DFT results

With PBEsol, we obtain for SnFe6Ge2Si3 in P3m1 (+1.2% strain applied along the [0001] axis) a unit-cell edge length a of 4.971 Å, a length of lattice vector c of 7.647 Å, a ρ of 6.933 g cm⁻³, an average nearest-neighbour interatomic distance of 2.392 Å, a min. Fe–1NN distance of 2.360 Å and a maximum first-shell bond length around iron of 2.503 Å.
With HSE03, we obtain for a nanosheet of MoW2S6 (+4.8% uniaxial strain along the shortest lattice vector, other dimensions fixed) an E_vac − E_CBM of 4.27 eV.
With PBEsol, we obtain for Na2TiMoO6 in R3 (-3% biaxial strain in the (0001) plane) (remark: doubtful) a hole effective mass (harmonic mean over directions) of 2.250 m_e.
Calculations on Zr2SnSiO8 in Cmm2 with PBEsol yield a V/N of 11.3 Å³/atom.
Calculations on TiSrN2 in P4/nmm with MACE-MPA-0 (machine-learned potential) yield an elastic stiffness coefficient c44 of 45.54 GPa and a Voigt-Reuss-Hill Poisson ratio ν_VRH of 0.339.
Calculations on HfO2 in Pca21 (+2.4% uniaxial strain along [100]) with PBEsol yield an energy relative to the unstrained structure of 6.019 meV per atom and a σ_uniaxial (tensile > 0) of 7.123 GPa.
Calculations on a nanosheet of copper tungsten sulfide (biaxial strain ε∥ = +4%) with rev-vdW-DF2 yield an ionization potential (IP) of 5.87 eV.
Calculations on Mg2Zn4Se3Te3 in P3m1 with PBEsol yield an effective mass of electrons of 0.13 m_e.
With PBE, we obtain for MoLa2N2O2 in P-6m2 (pressurized to 2.5 GPa) a V/N of 15.1 Å³/atom.
Calculations on GaInAsSb in R3m (+1.5% strain applied along the [11-20] axis) with r2SCAN+rVV10 yield an energy relative to the unstrained structure of 1.573 meV per atom and a σ_uniaxial (tensile > 0) of 1.200 GPa.
With r2SCAN, we obtain for HfCaO2S in P4/mmm an effective mass of electrons of 0.43 m_e.
With PBEsol, we obtain for a nanosheet of FeCr2InO4Cl4 (remark: not the ground state) a highest spin magnetic moment among all atomic sites of 3.830 μ_B.